Calculated properties

- bixbyite (Ia-3) Y2O3 with a hydroxylated (111) face carrying bridging OH at an areal density of 3.1 nm⁻², surface Y atom (bonded to 5 O, and to Cl of the adsorbate; 1.2 Å below the adsorbate-free surface's top heavy atom) beside reacted MoO2Cl2 (split into ClMoO2 (on O and Y) and Cl (on Y)), adsorbed at a surface density of 0.52 × 10¹⁴ per cm²: r2SCAN+rVV10 (remark: other products may be lower) shortest bond length Y-O 2.17 Å, longest bond length Y-O 2.34 Å, bond length Y-Cl (to the adsorbate) 2.91 Å